DFT results

At the vdW-DF-cx level, zinc phosphorus triselenide [R-3] shows an average volume per atom of 22 Å³ per atom.
According to r²SCAN+U, AlMoO3 [R32] has a maximum local magnetic moment of 1.71 μ_B and a volume magnetization μ0M of 0.68 T.
At the hybrid DFT (HSE06) level, Mg2HfTiN4 [R-3m] shows a ΔHf of -1.5 eV atom⁻¹.
At the DFT (r2SCAN) level, Ni4BeH3 [I4mm] shows a ΔHf of -0.1 eV atom⁻¹.
According to DFT (r2SCAN), Rb3P [P63/m] has a density of 2.50 g/cc, an energy above the convex hull of competing phases of 12 meV per atom, a cohesive energy Ec of 1.68 eV atom⁻¹ and a N(EF) of 0.21 per eV per atom.
According to HSE06+D3, SbAsTe3 [P1] has a computed minimum vertical gap between the valence and conduction bands of 0.34 eV, a density of 6.44 g/cc and an energy above the convex hull of competing phases of 83 meV per atom.
At the DFT (r2SCAN) level, EuNbO2N [Pmc2_1] shows a magnetic moment per atom of 0.0 μ_B/atom.
According to r²SCAN+rVV10, Cs2AgCoBr6 [Fm-3m] has a maximum local magnetic moment of 2.25 μ_B, a volume magnetization μ0M of 0.00 T, a magnitude of the spin polarization at the Fermi level of 0.0 % and an energy gain of the FM state over the most stable alternative spin configuration of -210.9 meV per magnetic atom.